DFT results

[TPSS] MoWS6 (space group P4cc) (remark: doubtful: it includes the strain energy of another functional's geometry): mixing enthalpy with respect to P4/ncc WS₃ and P4/ncc MoS₃ = -0.176 meV atom⁻¹